Simulation summary

monoclinic ScRh$_{4}$ intermetallic (#12), lutetium-on-scandium substitution (Lu$_\text{Sc}$), 1 in every 6 substituted by r²SCAN -> lattice constant a 8.682 angstrom, lattice parameter b 3.927 angstrom, c-axis length 6.142 angstrom, mean dopant-site bond length (CN = 12) 2.807 angstrom, change in cell volume per atom 0.858 %
hexagonal Y$_{3}$PdIn$_{2}$Al$_{3}$ intermetallic (#189), (10$\bar{1}$0) surface plane, t$_{film}$ = 12.3 Å by r²SCAN -> γ$_{surf}$ 1.22 J m⁻²
monoclinic gold aluminum sulfide AuAlS$_{2}$ (010) (#13), t$_{film}$ = 3.5 Å by PBEsol -> E$_{vac}$ − E$_{VBM}$ 5.30 eV
cubic Ta$_{2}$NbRu intermetallic (#225), neutral ruthenium vacancy defect (Vac$_\text{Ru}$), pure-element reservoirs, 32-atom supercell by PBEsol -> defect formation energy 4.80 eV
cubic VWMoRu intermetallic (#216), (110) surface plane, t$_{film}$ = 10.8 Å by PBEsol -> theoretical VBM–CBM gap 0.00 eV
tetragonal ordered Ta$_{0.8}$Nb$_{0.2}$Mo (101) (#123), t$_{film}$ = 9.4 Å by optB88-vdW -> electron work function 4.20 eV
Pd3Ag (Pm-3m), (311) surface, 10.6 Å film by PBEsol -> theoretical VBM–CBM gap 0.00 eV
cubic francium sodium iron chloride Fr$_{2}$NaFeCl$_{6}$ (110) (#225), t$_{film}$ = 7.3 Å by HSE06 -> E$_{vac}$ − E$_{VBM}$ 7.50 eV
tetragonal CaPd$_{2}$In$_{7}$ intermetallic (#139), (100) surface plane, t$_{film}$ = 6.9 Å by HSE06 -> D(E) averaged from about 0.2 eV below to about 0.2 eV above E$_{F}$ 0.508 states/eV per atom
trigonal molybdenum chromium nitride Mo$_{7}$CrN$_{8}$ (#156), fluorine-on-nitrogen substitution (F$_\text{N}$) (site 4 of 4), 12.5% F-doped by r²SCAN-L -> D(E) averaged from about 0.4 eV below to about 0.4 eV above E$_{F}$ 0.462 states/eV per atom
tetragonal yttrium hafnium phosphide Y$_{2}$HfP$_{3}$ (#139) by rMS-RPBEl -> D(E) averaged from about 0.2 eV below to about 0.2 eV above E$_{F}$ 0.236 states/eV per atom
cubic Mg$_{2}$NiAg intermetallic (#225), neutral silver vacancy defect (Vac$_\text{Ag}$), pure-element reservoirs, 32-atom supercell by LDA -> defect formation energy 0.68 eV
ScVAu4 (P4/mmm) by HSE06 -> D(E) averaged from about 0.2 eV below to about 0.2 eV above E$_{F}$ 0.333 states/eV per atom, spin polarization near the Fermi level 1.87 %, largest single-site spin moment (m$_{max}$) 2.469 μ_B
tetragonal Ca$_{2}$AgAl$_{7}$ intermetallic (#99), neutral carbon interstitial (C$_\text{i}$), supercell size: 40 atoms by HSE12s -> D(E) averaged from about 0.4 eV below to about 0.4 eV above E$_{F}$ 0.269 states/eV per atom
monoclinic Ag$_{8}$Al$_{3}$ intermetallic (#12) by PBEsol -> D(E) averaged from about 0.4 eV below to about 0.4 eV above E$_{F}$ 0.267 states/eV per atom
Sc6Zn6SnSi2 (C2/m) by PBEsol -> D(E) averaged from about 0.4 eV below to about 0.4 eV above E$_{F}$ 0.676 states/eV per atom, ΔH$_{mix}$ relative to Sc$_{2}$Zn$_{2}$Sn (Cmmm) and Sc$_{2}$Zn$_{2}$Si (Cmmm) 10.76 meV/atom